First-principles data

Calculations on a wurtzite AlN(0001) film sandwiched between two Rh(111) electrodes under short-circuit boundary conditions (8 cation planes thick, fcc Rh strained to fit the film, abrupt single-domain model, at the interface that the polarization points away from) with r2SCAN+rVV10 (remark: not checked against measurements) yield a N(film)–Rh(electrode) contacts per unit interface area of 12.0 per nm², a shortest distance from a film nitrogen atom to an electrode rhodium atom of 2.14 Å, an average N(film)–Rh(electrode) bond length of 2.16 Å, an Al(film)–Rh(electrode) contacts per unit interface area of 12.0 per nm², a shortest distance from a film aluminum atom to an electrode rhodium atom of 2.74 Å and an average Al(film)–Rh(electrode) bond length of 2.75 Å.